Calculated properties

At the r2SCAN meta-GGA level, ZrAuCu4 [F-43m] (-0.8% biaxial strain in the (111) plane) (remark: without LO-TO splitting) shows an ω_max(Γ) of 335 cm^-1. At the PET-OMat-S (machine-learned potential) level, Hf3V2CN4 [P3m1] (remark: without LO-TO splitting) shows an ω_max(Γ) of 668 cm^-1. At the DFT (PBEsol) level, Zn3As2O8 [P-1] (remark: without LO-TO splitting) shows an ω_max(Γ) of 828 cm^-1. At the r2SCAN meta-GGA level, Ga3Al2Bi5 [I-4m2] (remark: without LO-TO splitting) shows an ω_max(Γ) of 301 cm^-1. At the DFT (PBEsol) level, Sr4S3Se [P4/mmm] (0.5 GPa) (remark: without LO-TO splitting) shows an ω_max(Γ) of 242 cm^-1. At the SevenNet-l3i5 (machine-learned potential) level, CsO4Br [F-43m] (remark: without LO-TO splitting) shows an ω_max(Γ) of 833 cm^-1. At the HSE06 hybrid DFT level, TaZn2 [I4/mmm] (remark: without LO-TO splitting) shows an ω_max(Γ) of 205 cm^-1. At the SevenNet-0 (machine-learned potential) level, WFe3Si2 [P4/mmm] (-0.75% uniaxial deformation along [100]) (remark: without LO-TO splitting) shows an ω_max(Γ) of 369 cm^-1. According to DFT-LDA, Ba2TlSbO6 [I4/m] (12 GPa) (remark: without LO-TO splitting) has an ω_max(Γ) of 793 cm^-1. At the r2SCAN meta-GGA level, Be4CdZn3S8 [P3m1] (remark: without LO-TO splitting) shows an ω_max(Γ) of 639 cm^-1. According to r2SCAN meta-GGA, CuAl2AsS2 [I-4m2] (remark: without LO-TO splitting) has an ω_max(Γ) of 457 cm^-1. According to CHGNet 0.3.0 (machine-learned potential), CsCl-type MnRh (remark: without LO-TO splitting) has an ω_max(Γ) of 128 cm^-1. According to DFT-LDA, GeSc2Se4 [R3m] (remark: without LO-TO splitting) has an ω_max(Γ) of 295 cm^-1. According to DFT (PBEsol), LiScAlBiO6 [R3] (+1.5% uniaxial deformation along [1-100]) (remark: without LO-TO splitting) has an ω_max(Γ) of 665 cm^-1. At the DFT (PBEsol) level, Y3In3ZrTe8 [R-3m] (remark: without LO-TO splitting) shows an ω_max(Γ) of 193 cm^-1. At the r2SCAN meta-GGA level, RbK2Br3 [P-3m1] (remark: without LO-TO splitting) shows an ω_max(Γ) of 147 cm^-1.